Calculated properties

We ran r2SCAN on Mg$_{2}$Ti$_{9}$N$_{10}$ (space group #164) and found that its net moment is 0.00 μB per atom.